First-principles data

With vdW-DF2, we obtain for a substitutional aluminum impurity at the tin site in SnGeO₄ (P-42₁m) (sublattice concentration 1/4) (remark: doubtful: it includes the strain energy of another functional's geometry) a substitution energy of -3.4 eV.

Calculations on a substitutional phosphorus impurity at the antimony site in cuprostibite (Cu₂Sb) (sublattice concentration 1/8) with MACE-MPA-0 (machine-learned potential) yield a substitution energy of 0.3 eV.

Calculations on a substitutional lanthanum impurity at the strontium site in TiSrO₃ (P4/mmm) (1-in-6 doping, with +1% equibiaxial strain parallel to (001)) with SevenNet-0 (machine-learned potential) yield a substitution energy of -1.1 eV.

With PET-OMat-S+D3(BJ) (machine-learned potential), we obtain for Sc substituting for Hf (next to 1 S and 5 Se) in a sheet of Hf2ZrS2Se4 (1 in 6) a substitution energy of 0.0 eV.

Calculations on a substitutional boron impurity at the carbon site (4-fold site) in SnSi₂C₃ (Imm2) (sublattice concentration 1/15) with LDA (remark: doubtful: it includes the strain energy of another functional's geometry) yield a substitution energy of 1.2 eV.

With r2SCAN, we obtain for a substitutional selenium impurity at the antimony site (next to 1 Si) in Sr₃Si₂Sb₄ (C2/c) (sublattice concentration 1/16) a substitution energy of -1.0 eV.

Calculations on a substitutional carbon impurity at the nitrogen site (site 2 of 2) in In₃NP₂ (Pm) (sublattice concentration 1/4) with LDA (remark: doubtful: it includes the strain energy of another functional's geometry) yield a substitution energy of 2.7 eV.

With LDA, we obtain for a substitutional antimony impurity at the selenium site (next to 3 Nb) in WNbSe₄ (P-6m2) (sublattice concentration 1/16) (remark: doubtful: it includes the strain energy of another functional's geometry) a substitution energy of 1.7 eV.

With PBEsol, we obtain for Al substituting for Sn (site 2 of 2) in MgZnSn2O6 (R3) (1 in 8) (remark: doubtful: it includes the strain energy of another functional's geometry) a substitution energy of -1.5 eV.

Calculations on Cd substituting for Li (6-fold site) in Li3N (P6/mmm) (1 in 24) with PBE (remark: doubtful: it includes the strain energy of another functional's geometry) yield a substitution energy of 2.2 eV.

With PBEsol, we obtain for Cu substituting for Ni in ThNi2B2C (I4/mmm) (1 in 10) a substitution energy of 0.8 eV.

Calculations on a substitutional silicon dopant (site 1 of 2) in Ge (P4₃2₁2) (sublattice concentration 1/24) with PET-OMAD-S (machine-learned potential) yield a substitution energy of 0.2 eV.

With PET-OMat-S (machine-learned potential), we obtain for a substitutional platinum impurity at the sodium site (site 2 of 2) in Cd₃Na₂S₄ (P-43m) (sublattice concentration 1/8) a substitution energy of 3.6 eV.

Calculations on a substitutional oxygen impurity at the nitrogen site (site 1 of 2) in Hf₄CN₃ (R-3m) (sublattice concentration 1/12) with r2SCAN yield a substitution energy of -1.2 eV.

With PBEsol, we obtain for a substitutional cadmium impurity at the magnesium site in YMg₄Ca (F-43m) (sublattice concentration 1/16) a substitution energy of -0.5 eV.

Calculations on a substitutional yttrium impurity at the zirconium site in anatase-type ZrO₂ (sublattice concentration 1/10) with SevenNet-l3i5 (machine-learned potential) yield a substitution energy of 1.9 eV.

Calculations on a substitutional aluminum impurity at the tin site (site 2 of 2) in Sn₂GeSiO₈ (Cmm2) (sublattice concentration 1/4) with LDA yield a substitution energy of -2.5 eV.

With PBE, we obtain for a substitutional phosphorus impurity at the tellurium site in 1T-PtTe₂ (sublattice concentration 1/18) a substitution energy of 0.5 eV.

Calculations on a substitutional chlorine impurity at the tellurium site in HgCdSTe (R3m) (sublattice concentration 1/7) with PBEsol yield a substitution energy of -0.9 eV.

Calculations on a substitutional cadmium impurity at the tin site in A15 SnNb₃ (Pm-3n) (sublattice concentration 1/8) with r2SCAN+rVV10 yield a substitution energy of 1.8 eV.

Calculations on a substitutional iodine impurity at the tellurium site (next to 6 In) in GaIn₂Te₃ (P-3m1) (sublattice concentration 1/12) with r2SCAN yield a substitution energy of 0.0 eV.

Calculations on a substitutional lead impurity at the aluminum site in AlInSb₂ (R3m) (sublattice concentration 1/7) with LDA yield a substitution energy of 1.0 eV.

Calculations on a substitutional tungsten impurity at the titanium site in HfTiCN (P4/mmm) (sublattice concentration 1/8) with MACE-MPA-0 (machine-learned potential) yield a substitution energy of 2.3 eV.

Calculations on a substitutional bismuth impurity at the cadmium site in Al₂CdS₄ (I4₁/amd) (sublattice concentration 1/4) with LDA (remark: doubtful) yield a substitution energy of 2.9 eV.